DFT results

According to DD-PBE0 on HSE06 geometries, a Si atom occupying a Hf lattice site ($\mathrm{Si_{Hf}}$) in HfO$_2$ in Pca2$_1$, no. 29 (charge +1, spin 1/2, about C1 symmetry, nucleus: Hf with 7 O at 2.01 to 2.48 Å, 2.48 Å from the atom with the most spin) (remark: the electron may be partly the host's own; the isotropic part lacks core polarization) has an isotropic ¹⁷⁷Hf hyperfine coupling a of -3.88 MHz and an axial ¹⁷⁷Hf hyperfine coupling b (A∥ = a + 2b) of 0.17 MHz.